Task: estimate the r²SCAN+rVV10 result for ZnIr2S4 (Fd-3m) (remark: without LO-TO splitting).
Answer: ω_max(Γ) 410 1/cm

Q: What does HSE06, on the structure from r²SCAN give for BiTaNF5 (P21/m)?
A: The optical dielectric constant ε∞ calculated with HSE06 is 3.82.

Task: estimate the r2SCAN meta-GGA result for BaNiSi3 (I4mm).
Answer: volumetric mass density 5.03 g/cc, energy relative to competing phases 107 meV/atom, cohesive energy 4.50 eV atom⁻¹ and DOS(EF) 0.36 per eV per atom

Q: What does r2SCAN meta-GGA give for ScGeH (Cmcm)?
A: The volumetric mass density is 4.98 g/cc, the energy relative to competing phases is 35 meV/atom, the cohesive energy is 4.05 eV atom⁻¹ and the DOS(EF) is 0.23 per eV per atom.

Task: estimate the r2SCAN meta-GGA result for As1 Dy2 Ga2 (P6₃/mmc, No. 194) (remark: 4f levels left out).
Answer: calculated electronic band gap 0.00 eV

Task: estimate the r²SCAN+rVV10 result for Ir5 Ni1 (P-6m2, No. 187).
Answer: formation energy from the elements 0.04 eV atom⁻¹

Q: What does r²SCAN+rVV10 give for PbICl (C2/m)?
A: The formation energy from the elements is -1.07 eV atom⁻¹.

Q: What does r²SCAN with independent particles and HSE06's gap give for CsTi2(PO3F)2(PO4)F2 (P2/c)?
A: The absorption coefficient at 589 nm is 0.00 per μm.

Q: What does r2SCAN meta-GGA give for wurtz-stannite Li₂CdGeS₄?
A: The magnetic moment per atom is 0.00 Bohr magnetons per atom.

Task: estimate the rev-vdW-DF2 result for BeCN2 (I-4m2).
Answer: formation energy from the elements -0.54 eV atom⁻¹

Task: estimate the r²SCAN+U, averaged at 300 K result for Ac2 Co1 Fe1 O6 (Fm-3m, No. 225).
Answer: mean hole effective mass mh* 3.56 mₑ

Task: estimate the r2SCAN meta-GGA result for K2 Nb1 O6 Sb1 (R-3m, No. 166).
Answer: volumetric mass density 5.13 g/cc and cohesive energy 5.03 eV atom⁻¹

Task: estimate the HSE06 hybrid DFT result for Cs3 Cu1 Ge4 (Cmcm, No. 63).
Answer: calculated electronic band gap 0.61 eV

Q: What does r2SCAN meta-GGA give for Cs2BaF4 (Cmmm)?
A: The magnetic moment per atom is 0.00 Bohr magnetons per atom.

Q: What does r2SCAN meta-GGA give for Li2ZnIn2 (R-3m)?
A: The formation energy from the elements is -0.20 eV atom⁻¹.

Q: What does r2SCAN meta-GGA give for LaAuGeH (P-3m1)?
A: The magnetic moment per atom is 0.00 Bohr magnetons per atom.